First-principles data

Q: What does PBE give for Al₂NP [Ima2] (remark: doubtful: it includes the strain energy of another functional's geometry)?
A: The formation energy is -0.74 eV/atom.